Simulation summary

TaAlCo4 [F-43m] | PET-OMat-S (machine-learned potential) | longitudinal sound speed in the polycrystalline material 5.566 km/s | shear sound speed (polycrystalline) 2.766 km/s | Debye temperature from elastic wave velocities 401.8 K
PbCdSn$_{2}$Se$_{4}$ [P2/m], -1.5% uniaxial strain along [100] | r²SCAN | unit cell dimension a 7.192 Å | b lattice parameter 4.250 Å | c-axis length 7.392 Å | volumetric mass density 6.803 g/cm³ | mean nearest-neighbour (NN) spacing 2.946 Å | smallest first-neighbour distance of tin 2.941 Å
Sr$_{2}$HfO$_{4}$ [Pbam] | RS-DDH+SOC | theoretical bandgap 5.88 eV
C11b molybdenum digermanide, -3.6% uniaxial strain along [100], other dimensions held | HSE | lowest optical-branch frequency at the BZ center (negative for an imaginary mode) 208.6 cm-1